Task: estimate the SevenNet-0 (machine-learned potential) result for AgCuHgSnTe4 [I-4, tetragonal].
Answer: elastic constant C44 11.67 GPa, Poisson's ratio (Hill average) 0.399, longitudinal speed of sound in a polycrystal 2.873 km/s, transverse speed of sound in a polycrystal 1.178 km/s and elastic Debye temperature 123.7 K

Q: What does HSEsol give for MgMnRhPt [F-43m]?
A: The elastic constant C44 is 102.0 GPa, the largest spin moment on one atom is 4.265 μB, the Poisson's ratio (Hill average) is 0.281, the longitudinal speed of sound in a polycrystal is 4.973 km/s, the transverse speed of sound in a polycrystal is 2.744 km/s and the elastic Debye temperature is 373.5 K.

Task: estimate the SevenNet-l3i5 (machine-learned potential) result for Rb3SbF6 [R3, rhombohedral].
Answer: elastic constant C44 10.26 GPa, Poisson's ratio (Hill average) 0.334, longitudinal speed of sound in a polycrystal 3.227 km/s, transverse speed of sound in a polycrystal 1.611 km/s and elastic Debye temperature 192.0 K

Q: What does PET-OMAD-S (machine-learned potential) give for Ag2ClI [P3m1, trigonal]?
A: The elastic constant C44 is 3.15 GPa, the Poisson's ratio (Hill average) is 0.443, the longitudinal speed of sound in a polycrystal is 2.670 km/s, the transverse speed of sound in a polycrystal is 0.856 km/s and the elastic Debye temperature is 93.91 K.